Simulation summary

chalcopyrite ZnSnP$_2$ by r²SCAN → net magnetic moment μ 0.00 μB/atom
Au2InGaO4 [P-3m1] by HSE → computed electronic band gap 0.94 eV